Simulation summary

Q: What does r²SCAN+rVV10 give for the (110) facet of dittmarite-type KMgPO4·H2O?
A: The surface energy γ is 0.65 J/m^2.

Task: estimate the DFT (PBEsol) result for the (010) facet of Ti4Cr2Ge5 in Ibam, no. 72 (ISPIN = 1).
Answer: surface energy γ 1.75 J/m^2

Q: What does DFT (r2SCAN) give for the (100) facet of SrCaSi in Pnma, no. 62?
A: The surface energy γ is 0.69 J/m^2.

Q: What does DFT (r2SCAN) give for the (100) facet of ScNi4Au in F-43m, no. 216?
A: The surface energy γ is 2.11 J/m^2.

Task: estimate the DFT (r2SCAN) result for the (110) facet of AgBi5S8 in F-43m, no. 216.
Answer: surface energy γ 0.36 J/m^2

Q: What does DFT (r2SCAN) give for the (102) facet of CaNi2As2 in I4/mmm, no. 139 (ISPIN = 1)?
A: The surface energy γ is 0.81 J/m^2.

Q: What does DFT (r2SCAN) give for the (02-21) surface of Mg2Cr3TiS8 in R-3m (remark: may be polar)?
A: The surface energy γ is 0.85 J/m^2.

Q: What does DFT (r2SCAN) give for the (010) facet of Mn13Fe3 in Amm2, no. 38?
A: The surface energy γ is 1.80 J/m^2.